DFT results

Crystal & Method & Remark & Rate per path of hopping in the easiest direction (25 °C) [s⁻¹] & Rate per path of hopping in the easiest direction (100 °C) [s⁻¹] & Rate per path of hopping in the easiest direction (250 °C) [s⁻¹] & Rate per path of hopping in the easiest direction (400 °C) [s⁻¹] \\
\hline
single adatom of Mo on Ta(110) with one quarter of its top-layer sites taken by Ir & transition-state theory on PBEsol with r2SCAN+rVV10's prefactor & not checked against measurements; the added element's arrangement is assumed & 3e-14 & 5.9e-09 & 0.0065 & 15 \\